{"compound": "wurtzite AlP", "space_group": "P63mc", "method": "DFT-PBE", "total energy per atom referenced to the zinc-blende (B3) structure [meV per atom]": 4.10}
{"compound": "wurtzite GaAs", "method": "r2SCAN+D3(BJ)", "total energy per atom referenced to the zinc-blende (B3) structure [meV per atom]": 11.79}
{"compound": "ZnTe", "space_group": "P63/mmc", "method": "PET-MAD-S 1.6 (machine-learned potential)", "total energy per atom referenced to the zinc-blende (B3) structure [meV per atom]": 357.0}
{"compound": "wurtzite GaP", "method": "GFN1-xTB (tight binding)", "total energy per atom referenced to the zinc-blende (B3) structure [meV per atom]": 7.45}
{"compound": "wurtzite GaN", "space_group": "P63mc", "method": "DFT-PBE", "total energy per atom referenced to the zinc-blende (B3) structure [meV per atom]": -5.12}
{"compound": "ZnSe", "space_group": "P4/nmm", "method": "r2SCAN+rVV10", "remark": "doubtful: it includes the strain energy of another functional's geometry", "total energy per atom referenced to the zinc-blende (B3) structure [meV per atom]": 196.2}
{"compound": "B1 BeTe", "method": "PET-MAD-S 1.6 (machine-learned potential)", "total energy per atom referenced to the zinc-blende (B3) structure [meV per atom]": 546.4}
{"compound": "2H-SiC", "space_group": "P63mc", "method": "Tersoff (force field)", "total energy per atom referenced to the zinc-blende (B3) structure [meV per atom]": 0.00}
{"compound": "rock-salt CdS", "system": "started as rocksalt", "method": "DFT-r2SCAN", "remark": "doubtful: it includes the strain energy of another functional's geometry", "total energy per atom referenced to the zinc-blende (B3) structure [meV per atom]": 84.44}
{"compound": "ZnO", "method": "revPBE", "remark": "doubtful: it includes the strain energy of another functional's geometry", "total energy per atom referenced to the zinc-blende (B3) structure [meV per atom]": -7.42}
{"compound": "HgSe", "space_group": "P63/mmc", "method": "DFT-PBE", "remark": "doubtful: it includes the strain energy of another functional's geometry", "total energy per atom referenced to the zinc-blende (B3) structure [meV per atom]": 223.6}
{"compound": "CdSe", "space_group": "P63/mmc", "method": "DFT-PBE", "remark": "doubtful: it includes the strain energy of another functional's geometry", "total energy per atom referenced to the zinc-blende (B3) structure [meV per atom]": 169.8}
{"compound": "BP", "space_group": "P-6m2", "method": "DFT-PBE", "remark": "doubtful: it includes the strain energy of another functional's geometry", "total energy per atom referenced to the zinc-blende (B3) structure [meV per atom]": 1299}
{"compound": "wurtzite AlAs", "space_group": "P63mc", "method": "DFT-PBE", "total energy per atom referenced to the zinc-blende (B3) structure [meV per atom]": 5.37}
{"compound": "AlSb", "space_group": "I-4m2", "method": "r2SCAN+D3(BJ)", "remark": "doubtful: it includes the strain energy of another functional's geometry", "total energy per atom referenced to the zinc-blende (B3) structure [meV per atom]": 343.0}
{"compound": "WZ InP", "method": "DFT-r2SCAN", "remark": "doubtful: it includes the strain energy of another functional's geometry", "total energy per atom referenced to the zinc-blende (B3) structure [meV per atom]": 5.30}